formula & case & functional & remark & C 1s binding energy (referenced to the vacuum level of the adsorbate-free surface, calibrated to one measured line) [eV] \\
\hline
α-cristobalite SiO$_2$(101) surface with 4.9 F atoms per nm² & C atom (in C6H18N3Zr; bonded to 3 H and N; one of 6 alike) of reacted Zr(NMe2)4 (split into C6H18FN3Zr (with F from the slab, on O and Si) and C2H6N (on Si)), at a coverage of 0.61/nm² & HSE06 ΔSCF on r2SCAN+rVV10 geometries & its lab check passed, but had no case like this; other products may be lower & 292.09 \\